DFT results

thermal ALD of NbSi2 on Si-terminated NbSi2(10-12) from NbH3Cp2, then SiHCl3, then H2, doses: 10 Pa for 2 s then 100 Pa for 10 s then 100 Pa for 10 s, with 5 s purges
functional: a mean-field microkinetic model on optB88-vdW//rev-vdW-DF2 (worse than guessing on published processes)
remark: this model missed its lab check; the model has no sink for the precursor's carbon, so any that stays limits growth; saturation is unsure, as dense layers rebuild the surface; etching, with solid C favoured; that may be false, as this functional puts deposition too far uphill
net per-cycle Nb growth at 300 °C: -0.19 atoms/nm²
net per-cycle Si growth at 300 °C: -0.39 atoms/nm²